Calculated properties

tetragonal Hf$_{4}$ZrCu (P4/mmm) was studied in r²SCAN, where its ħω_p (intraband, unscreened) equals 3.71 eV, its minimum principal-axis bare plasma energy ħω_p,min equals 3.03 eV, its lowest bulk plasmon energy equals 16.62 eV, its −ε$_{1}$/ε$_{2}$ at 633 nm equals 0.43, its solar absorptance of an opaque sample equals 39 % and its T$_{vis}$ of a 10 nm film equals 28 %. Within r²SCAN, hexagonal Hf$_{6}$PtSb$_{2}$ (P-62m) is found to have a ħω_p (intraband, unscreened) of 3.46 eV, a minimum principal-axis bare plasma energy ħω_p,min of 1.55 eV, a lowest bulk plasmon energy of 18.07 eV, a −ε$_{1}$/ε$_{2}$ at 633 nm of 0.07, a solar absorptance of an opaque sample of 44 % and a T$_{vis}$ of a 10 nm film of 23 %. Within r²SCAN, orthorhombic Yb$_{3}$Pd$_{2}$Ga$_{9}$ (Immm) is found to have a ħω_p (intraband, unscreened) of 2.90 eV, a minimum principal-axis bare plasma energy ħω_p,min of 2.62 eV, a lowest bulk plasmon energy of 14.30 eV, a solar absorptance of an opaque sample of 41 %, a T$_{vis}$ of a 10 nm film of 16 % and a spectral width of the hyperbolic regime of 0.00 eV. Within r²SCAN, trigonal YMg$_{3}$Al$_{8}$ (P3m1) is found to have a ħω_p (intraband, unscreened) of 4.41 eV, a minimum principal-axis bare plasma energy ħω_p,min of 3.57 eV, a lowest bulk plasmon energy of 14.40 eV, a −ε$_{1}$/ε$_{2}$ at 633 nm of 0.74, a solar absorptance of an opaque sample of 23 % and a T$_{vis}$ of a 10 nm film of 13 %.